Calculated properties

- glassy InGaZnO4, O atom (neighbours Ga at 1.86 Å (which has 5 O), Zn at 1.93 Å (4 O), Zn at 1.98 Å (5 O)), quenched structure 6, no defects, broadening of 1 eV, energy axis shifted so the ZnO peak matches experiment: r²SCAN with a full core hole (remark: not checked against measurements; a learned potential made the glass) oxygen K-edge photoabsorption cross section at peak 1 of 3 1.18 Mb, O K-edge XAS peak cross-section (peak 2 of 3) 0.88 Mb, oxygen K-edge X-ray absorption cross section at peak 3 of 3 0.40 Mb